Computed values

When MgCo6Ge3Si3 [P-6m2] (at 3 GPa) is calculated with GGA-PBE, the calculated band gap is 0.00 eV.